DFT results

compound & symmetry & system & functional & HSE06 diffusion barrier for interstitial copper along the most favourable path [eV] \\
\hline
Co$_3$Fe$_4$(PO$_4$)$_6$ & P$\bar{1}$ & ion: Cu, by: interstitial, directions: 1 & a search for hops corrected in HSE06 (with a learned potential, which alone relaxed some or all structures) & 1.641 \\
MnSnTeO$_6$ & P321 & - & HSE06 (on a learned potential's structures, which DFT didn't relax again where its forces were small, with any size correction from that potential's own relaxations, and in HSE06's lattice) & 0.296 \\